Simulation summary

formula & system & functional & remark & core-level Ga 2p3/2 binding-energy shift (relative to the substrate's own line) [eV] \\
\hline
adsorbate-free β-Ga2O3(010) & surface Ga atom (bonded to 4 O; level with the adsorbate-free surface's top heavy atom; one of 2 alike) beside intact adsorbed HCOOH, 0.73 nm⁻² coverage & HSE06 ΔSCF on r2SCAN+rVV10 geometries & its lab check passed, but had no case like this; the surface is metastable, as it has a lower form; at best metastable, as a reacted form is lower; a bond of the surface opens & 0.06 \\